PBEsol run on 27H-SiC in P3m1, -0.5% [11-20] uniaxial strain finished: energy relative to the unstrained cell = 0.378 meV/atom, uniaxial stress, positive in tension = -2.351 GPa
TASK run on VWMoMn in P-43m finished: density of states within about 0.4 eV of the Fermi level = 0.463 states/eV per atom
PBEsol+D3(BJ) run on C4F6 in R-3m, biaxially strained by +3% in the (0001) plane finished: volume = 12.7 Å³ per atom
HSE06 run on WO3 in Pbcn, +2.4% [001] uniaxial strain finished: theoretical band gap = 2.88 eV; vs experiment: unstrained WO3 (P21/c): band gap = 2.7 eV
r2SCAN run on V2PdAuS4 in P312, -0.5% [0001] uniaxial strain finished: mean transverse strain = 0.162 %
HSE12 run on NiIn2SnO6 in R3 finished: hole mass (harmonic mean over directions) = 2.128 m_e, largest spin moment on one atom = 1.783 μB
HSE06 run on ScO2 in C2/m, -2.4% biaxial strain in the (001) plane (remark: doubtful: two programs disagree under PBEsol) finished: energy relative to the unstrained cell = 13.15 meV/atom
PET-OMat-S (machine-learned potential) run on Ni3Pb in Pm-3m finished: volume = 13.7 Å³ per atom
HSE06 run on Cu2HgSiS2TeSe in P1, -1.5% biaxial strain in the (001) plane finished: theoretical band gap = 1.29 eV
PBEsol run on Co2RuNiCu3 in Fmm2, I4mm configuration, 40% heteroatomic pairs finished: density = 9.879 g/cm³, mean distance to the nearest neighbour = 2.459 Å
rev-vdW-DF2 run on MnGeO2 in Cmc2_1, biaxially strained by -1% in the (010) plane (remark: doubtful) finished: hole mass (harmonic mean over directions) = 1.669 m_e
PBEsol run on Au2Ge in Fm-3m finished: bulk modulus = 114 GPa
PET-OMAD-S (machine-learned potential) run on Zr5W4 in I4/mmm finished: elastic constant C44 = 32.39 GPa, Poisson's ratio (Hill average) = 0.364, longitudinal speed of sound in a polycrystal = 3.917 km/s, transverse speed of sound in a polycrystal = 1.810 km/s, elastic Debye temperature = 228.3 K
HSE06 run on KMg4As3 in R-3m finished: theoretical smallest direct gap = 1.543 eV, hole mass (harmonic mean over directions) = 0.337 m_e
r2SCAN run on Cd2Zn3Se3Te2 in Cm, on the lattice of Mg2Zn3Se3Te2 finished: hole mass (harmonic mean over directions) = 0.269 m_e
WC run on CuHg2AlSe4 in Cm, +1% uniaxial strain along [001] finished: volume = 24.4 Å³ per atom